Calculated properties

formula  case  theory  remark  result
reaction Ti(CH3CH(CH2)CH3)CpCl2* → Ti(CH3C(CH2)CH3)CpCl2* + H* on Al-terminated Al3Ti(110)  -  RPBE//rev-vdW-DF2  the barrier may be too low, as DFT didn't follow the whole path; the top lies below the separated reactants or products  activation energy from the adsorbed reactant 0.57 eV
the reaction CCH2CHCH(O)CHC* → CHCH(O)CHC* + CH2C* on Ru(0001)  -  r2SCAN+rVV10//rev-vdW-DF2  the same calculation in rev-vdW-DF2 missed its lab check  activation energy from the adsorbed reactant 0.63 eV
*CH<sub>2</sub>OH → *HCHO + *H on RuAl(100) (Al-terminated)  -  rev-vdW-DF2  this method missed its lab check  activation energy from the adsorbed reactant 0.53 eV
reaction Ti(C6H6)* → Ti* + C6H6* on Si-terminated C54-TiSi2(111)  -  optB88-vdW//rev-vdW-DF2  the same calculation in rev-vdW-DF2 missed its lab check; only an estimate, as no saddle converged  activation energy from the adsorbed reactant 1.41 eV
the reaction MoO(PhMe)* → MoO* + PhMe* on Mo(110)  -  RPBE//rev-vdW-DF2  the saddle has no imaginary mode on a rigid slab  activation energy from the adsorbed reactant 0.82 eV
reaction Ti(HN(CH3)2)N* → TiN* + HN(CH3)2* on N/Ti-terminated TiN(100)  -  rev-vdW-DF2  this method missed its lab check  activation energy from the adsorbed reactant 0.75 eV
CH<sub>3</sub>CH(CH<sub>3</sub>)OH* → CH<sub>3</sub>C(CH<sub>3</sub>)OH* + H* on Ni(111)  -  RPBE//rev-vdW-DF2  -  activation energy from the adsorbed reactant 1.13 eV; transition-state level on the energy profile, with the gas-phase reactant as zero 1.21 eV
surface dissociation step CH<sub>3</sub>OH* + * → CH<sub>2</sub>OH* + H* on Al/Sc-terminated Al<sub>3</sub>Sc(111)  -  optB88-vdW//rev-vdW-DF2  the same calculation in rev-vdW-DF2 missed its lab check  activation energy from the adsorbed reactant 1.53 eV; transition-state level on the energy profile, with the gas-phase reactant as zero 0.60 eV
CF<sub>4</sub>* → CF<sub>3</sub>* + F* on Cu(111)  -  r2SCAN+rVV10//rev-vdW-DF2  the same calculation in rev-vdW-DF2 missed its lab check  activation energy from the adsorbed reactant 1.75 eV; transition-state level on the energy profile, with the gas-phase reactant as zero 1.55 eV
the reaction CH3C(CH2)OH* → CH3C(CH)OH* + H* on Al/Rh-terminated RhAl(110)  -  rev-vdW-DF2  this method missed its lab check  activation energy from the adsorbed reactant 0.46 eV; transition-state level on the energy profile, with the gas-phase reactant as zero -0.64 eV
the reaction CNH2* → NH2* + C* on W(110)  -  r2SCAN+rVV10//rev-vdW-DF2  the same calculation in rev-vdW-DF2 missed its lab check  activation energy from the adsorbed reactant 0.95 eV
SiHN(C(CH<sub>3</sub>)(NCH<sub>3</sub>))(CH<sub>3</sub>)* → Me-amd* + SiH* on Si-terminated RhSi(011) (MnP-type, b < a < c)  Me-amd: N,N'-dimethylacetamidinate  RPBE//rev-vdW-DF2  the saddle has no imaginary mode on a rigid slab  activation energy from the adsorbed reactant 0.72 eV
the reaction CHNH* → HCN* + H* on Ni-terminated δ-Ni2Si(100) (axes b < a < c)  -  r2SCAN+rVV10//rev-vdW-DF2  the same calculation in rev-vdW-DF2 missed its lab check  activation energy from the adsorbed reactant 1.44 eV
decomposition of adsorbed TiCl to Ti and Cl adatoms over aluminum-terminated gamma-TiAl(110)  -  optB88-vdW//rev-vdW-DF2  the same calculation in rev-vdW-DF2 missed its lab check  activation energy from the adsorbed reactant 0.96 eV
reaction Rh(acac)(cod)* → Rh(cyclo[CH2CH2CHCHCH2CHCHCH])(acac)* + H* on Rh(111) precovered with 10.2 Si per nm²  1.57 nm² cell, acac: acetylacetonate, cod: 1,5-cyclooctadiene  rev-vdW-DF2  this method missed its lab check on clean surfaces' barriers; a bond is so stretched that an adsorbate may be little more than its pieces; an adsorbed state may be short-lived; the barrier may be far too high, as the path may not begin at the reactant's lowest pose; the surface itself rearranges; only an estimate, as no saddle converged  activation energy from the adsorbed reactant 1.33 eV
conversion of Al(iPr2AMD)(CH<sub>3</sub>)<sub>2</sub>* to Al(CH<sub>3</sub>)<sub>2</sub>* and iPr2AMD* on NiAl(110) with both Al and Ni in the terminating layer  iPr-amd: N,N'-diisopropylacetamidinate  RPBE//rev-vdW-DF2  the reactant is unbound in this method, so this means little  activation energy from the adsorbed reactant 1.03 eV
reaction Cu(hfac)(vtms)* → Cu(CF3C(O)CC(CF3)O)(vtms)* + H* on Al-terminated θ-CuAl2(001) precovered with 5.5 CH3 per nm²  1.83 nm² cell, hfac: hexafluoroacetylacetonate, vtms: vinyltrimethylsilane, SiC5H12  r2SCAN+rVV10//rev-vdW-DF2  the same calculation in rev-vdW-DF2 missed its lab check on clean surfaces' barriers; the surface itself rearranges; the layer rearranges into a higher form than its reference, and a lower one may exist; it may split as it lands  activation energy from the adsorbed reactant 1.97 eV
the reaction Ta(CH3CH(CH2)CH3)Br4* → TaBr4* + CH3CH(CH2)CH3* on Al-terminated Al3Ta(110)  -  optB88-vdW//rev-vdW-DF2  the same calculation in rev-vdW-DF2 missed its lab check; the barrier may be too low, as DFT didn't follow the whole path  activation energy from the adsorbed reactant 0.11 eV
the reaction SiHCH3* → CH3* + SiH* on Si-terminated NiSi2(111)  -  RPBE//rev-vdW-DF2  -  activation energy from the adsorbed reactant 1.35 eV
BO_ads → B_ads + O_ads on TaSi<sub>2</sub>(10-12), Si-terminated  -  rev-vdW-DF2  this method missed its lab check  activation energy from the adsorbed reactant 0.72 eV
elementary step SiHCH2CHCH2* → SiCH2CHCH2* + H* at the Co/Si-terminated (100) surface of CoSi  -  r2SCAN+rVV10//rev-vdW-DF2  the same calculation in rev-vdW-DF2 missed its lab check; the slab's lower magnetic state isn't used  activation energy from the adsorbed reactant 0.34 eV
*C<sub>2</sub>H<sub>5</sub> → *CH<sub>3</sub>CH + *H on Mo<sub>5</sub>Si<sub>3</sub>(110) (Si-terminated)  -  rev-vdW-DF2  this method missed its lab check; the barrier may be too low, as DFT didn't follow the whole path  activation energy from the adsorbed reactant 0.78 eV
surface dissociation step Al(CH<sub>3</sub>)<sub>2</sub>Cl<sub>2</sub>* + * → Al(CH<sub>3</sub>)<sub>2</sub>Cl* + Cl* on Al/Ir-terminated IrAl(110)  -  r2SCAN+rVV10//rev-vdW-DF2  the same calculation in rev-vdW-DF2 missed its lab check  activation energy from the adsorbed reactant 0.23 eV
loss of one O atom from adsorbed HCOOH to the Ir(111) surface, leaving CHOH* and O*, at a fluorine precoverage of 11.6 atoms per nm²  1.03 nm² cell  rev-vdW-DF2  this method missed its lab check on clean surfaces' barriers  activation energy from the adsorbed reactant 1.78 eV; E<sub>a</sub>,rev (from separately adsorbed products) 1.42 eV; ΔE<sub>a</sub>,app (covered − clean), with gas-phase reference states -0.09 eV
SiH<sub>2</sub>I<sub>2</sub>* → SiH<sub>2</sub>I* + I* on the Si-terminated (10-11) surface of hexagonal MoSi<sub>2</sub>  -  rev-vdW-DF2  this method missed its lab check; the surface itself rearranges  activation energy from the adsorbed reactant 0.34 eV; transition-state level on the energy profile, with the gas-phase reactant as zero -0.29 eV
*SiCl<sub>3</sub>OCH<sub>3</sub> → *SiCl<sub>2</sub>OCH<sub>3</sub> + *Cl on NbSi<sub>2</sub>(10-12) (Si-terminated)  -  r2SCAN+rVV10//rev-vdW-DF2  the same calculation in rev-vdW-DF2 missed its lab check; DFT didn't follow the whole path  activation energy from the adsorbed reactant 0.53 eV; transition-state level on the energy profile, with the gas-phase reactant as zero 0.03 eV
*C<sub>2</sub>H<sub>5</sub> → *C<sub>2</sub>H<sub>4</sub> + *H on Mo<sub>3</sub>Si(110) (Si-terminated)  -  RPBE//rev-vdW-DF2  -  activation energy from the adsorbed reactant 1.35 eV
surface reaction cyclo[CH<sub>2</sub>CH<sub>2</sub>CHCHCH](ads) → CpH(ads) + H(ads) on Al/Co-terminated CoAl(110)  -  r2SCAN+rVV10//rev-vdW-DF2  the same calculation in rev-vdW-DF2 missed its lab check; the slab's lower magnetic state isn't used  activation energy from the adsorbed reactant 0.24 eV